Calculated properties

Compound & Space group & System & Functional & Remark & Result & lab value \\
\hline
GeSi₁₁ & P1 & point defect B_Si (site 4 of 6), on 1 of 33 sublattice sites & PET-MAD-S 1.6 (machine-learned potential) & - & substitution energy 0.44 eV & - \\
MoSTe & P63mc & - & DFT (LDA) & - & computed widest gap near the Fermi level 0.329 eV; computed gap between filled and empty levels 0.329 eV & - \\
ordered W₀.₇₅Mo₀.₂₅Si₂ & Cmmm & - & MACE-MPA-0 (machine-learned potential) & without LO-TO splitting & highest zone-center phonon frequency 400 cm-1 & - \\
(110) TlCsClI surface & P4mm & 10.5 Å slab & DFT-PBE & - & ionization energy 5.03 eV & - \\
rutile-type SiO₂ & - & - & rVV10 & doubtful: it includes the strain energy of another functional's geometry & formation energy -2.73 eV/atom & formation enthalpy = -874.4 kJ/mol (stishovite, 298 K) \\
(100) rutile VO₂ surface & P4₂/mnm & 4.6 Å slab & DFT (LDA) & - & density of states within about 0.2 eV of the Fermi level 0.437 states/eV per atom; spin polarisation near the Fermi level 94.64 %; largest spin moment on one atom 1.007 μB & - \\
ordered Zn₀.₂₅Cd₀.₇₅Te & P4̄3m & - & r2SCAN+D3(BJ) & - & formation energy -0.52 eV/atom & - \\
AlGaPN & I2₁2₁2₁ & - & DFT-PBE & doubtful & mean electron effective mass 0.24 m_e & - \\
SnGe₆C & P3m1 & point defect In_Sn, on 1 of 4 sublattice sites & DFT-PBE & doubtful & density of states within about 0.4 eV of the Fermi level 0.091 states/eV per atom & - \\
rock-salt SnTe & Fm-3m & (110) surface, 6.8 Å film & DFT-r2SCAN & - & surface energy 0.45 J/m2 & - \\
PtNiGeSi & P4mm & (110) surface, 9.4 Å film & DFT-PBEsol & - & work function 4.82 eV & - \\
Zn2NCl & R3m & sheet, 1 layer & PET-OMAD-S+D3(BJ) (machine-learned potential) & - & formation energy -0.27 eV/atom & - \\
ordered Ga₀.₅Al₀.₅N & P3m1 & point defect V_Ga⁰, 36-atom cell, chemical potentials of the pure elements & PET-OMat-S (machine-learned potential) & - & formation energy 7.35 eV & - \\
SrNaAs & P6̄2m & point defect Se_As (next to 6 Na and 3 Sr), on 1 of 9 sublattice sites & rev-vdW-DF2 & doubtful: it includes the strain energy of another functional's geometry & substitution energy -0.31 eV & - \\
FeCrV₂ & P4/mmm & - & DFT-PBEsol & - & elastic constant C13 132.6 GPa; elastic constant C33 463.1 GPa; elastic constant C44 66.50 GPa; Poisson's ratio (Hill average) 0.325; longitudinal speed of sound in a polycrystal 7.075 km/s; transverse speed of sound in a polycrystal 3.600 km/s & - \\
(112̄0) InCuO₂ surface & P3m1 & 5.1 Å slab & DFT-PBEsol & - & density of states within about 0.2 eV of the Fermi level 0.554 states/eV per atom & - \\